Si(111):F with one F per top Si, etch step (*Si)3Si• + CH3F(g) → (*Si)3SiF + CH3(g) (the dangling bond taking F from CH3F), 1.15 nm² cell; rev-vdW-DF2//r²SCAN+rVV10 (remark: r2SCAN+rVV10 missed its lab check on barriers; its electronic state is in doubt; semilocal DFT tends to lower or remove radicals' barriers); E(TS) − E(adsorbed state) 0.39 eV; transition-state energy vs. reactants at infinite separation 0.13 eV; E_TS − E_products(ads) 0.94 eV; overall activation energy with desorption included, taken as the largest climb from any state to a later one 0.39 eV
amorphous SiO₂ surface bearing 4.1 OH per square nanometer, etch step (*O)3SiCl + HCl(g) + H2O(g) → (*O)2SiCl2 + *OH + H2O(g) (HCl breaking the Si-O back bond, with H2O as the proton's relay), at the Si that starts bonded to O at 1.60, O at 1.62, O at 1.64 and Cl at 2.04 Å, whose 1.64 Å bond breaks, 1.45 nm² cell; RPBE//r²SCAN+rVV10 (remark: r2SCAN+rVV10 missed its lab check on barriers; one patch of a glass that a learned potential made; one site of one small amorphous model; the reference surface relaxed to a lower form; the surface is metastable, as it has a lower form); E_act (adsorbed reactants → TS) 1.35 eV; relative TS energy (separated reactants = 0) 1.07 eV; transition-state energy relative to the adsorbed products 2.24 eV